According to optB88-vdW//rev-vdW-DF2, Mo(NH$_{2}$)F$_{5}$* → Mo(HF)(NH)F$_{4}$* on the Mo/N-terminated β-Mo$_{2}$N(001) surface (remark: the same calculation in rev-vdW-DF2 missed its lab check; only an estimate, as no saddle converged; further bonds break past the saddle; the top lies below the separated reactants or products) has an activation barrier relative to the adsorbed reactant of 0.74 eV.

At the RPBE//rev-vdW-DF2 level, the reaction CHCO* → CH* + CO* on Ir(111) shows an activation barrier relative to the adsorbed reactant of 0.39 eV.

According to optB88-vdW//rev-vdW-DF2, H atom transfer from adsorbed CH$_{3}$CH$_{2}$CH$_{2}$CH to the Si-terminated CoSi$_{2}$(111) surface, leaving CH$_{3}$CH$_{2}$CH$_{2}$C* (remark: the same calculation in rev-vdW-DF2 missed its lab check) has an activation barrier relative to the adsorbed reactant of 1.42 eV.

At the optB88-vdW//rev-vdW-DF2 level, the reaction NH2* → NH* + H* on Ru(0001) precovered with 9.8 NH per nm² (1.02 nm² cell) (remark: the same calculation in rev-vdW-DF2 missed its lab check on clean surfaces' barriers; the layer rearranges into a higher form than its reference, and a lower one may exist; the barrier may be too high, as the path starts above the reactants' lowest state) shows an activation barrier relative to the adsorbed reactant of 1.24 eV.

According to r²SCAN+rVV10//rev-vdW-DF2, the dissociation step *CCHCHCCHC → *CCHCHC + *CHC on O/Rh(111) with 6.0 O atoms per nm² already on the surface (surface cell area 1.01 nm²) (remark: the same calculation in rev-vdW-DF2 missed its lab check on clean surfaces' barriers; the slab's lower magnetic state isn't used) has an activation barrier relative to the adsorbed reactant of 1.82 eV, an E$_{a}$,rev (from separately adsorbed products) of 1.27 eV and a change in apparent activation energy relative to the clean surface, both measured from the gas phase of 1.61 eV.

According to RPBE//rev-vdW-DF2, the dissociation of an adsorbed C6 chain into CCCC* and C2* on the Si-terminated NiSi$_{2}$(111) surface (chain-C6: a chain of bare carbon atoms) (remark: the surface itself rearranges) has an activation barrier relative to the adsorbed reactant of 1.79 eV.

At the rev-vdW-DF2 level, cyclo[CCHCHCHCH]* → CHCHCHCHC* on W(110) (remark: this method missed its lab check) shows an activation barrier relative to the adsorbed reactant of 0.41 eV.

At the rev-vdW-DF2 level, the reaction Ta(N(CH3)2)N* → Ta(N(CH3)2)* + N* on N-terminated ε-TaN(10-11) (remark: this method missed its lab check; the saddle has no imaginary mode on a rigid slab) shows an activation barrier relative to the adsorbed reactant of 1.39 eV.